Computed values

optPBE-vdW run on Pt4Ge [P-1] (remark: doubtful: it includes the strain energy of another functional's geometry) finished: formation energy = -0.14 eV per atom